Simulation summary

Q: What does LAK on r²SCAN geometries give for an O atom (bonded to 2 In, 1 Ga and 1 Zn; 3.98 Å from the defect) at interstitial H (charge +1; as a hydroxyl; nearest metals Zn at 2.2 Å, In at 2.6 Å, Ga at 2.7 Å, In at 2.8 Å and Ga at 2.9 Å) in a-InGaZnO$_4$ (remark: such values missed their lab check; a learned potential made the glass)?
A: The oxygen-17 quadrupolar coupling C_Q is 2.81 MHz.